Simulation summary

formula & space group & case & theory & result \\
\hline
Ba1 P4 Pd2 & I4/mmm & (100) surface plane, 13.6 Å thick layer & r2SCAN+rVV10 & electronic DOS in a window of about ±0.2 eV centered on the Fermi energy 0.183 states/eV per atom \\
La3CdAlS7 & P63 & neutral Li interstitial, 24-atom cell & DFT-LDA & calculated largest energy gap near the Fermi level 2.175 eV; calculated energy of the lowest unoccupied state relative to the highest occupied state 0.000 eV \\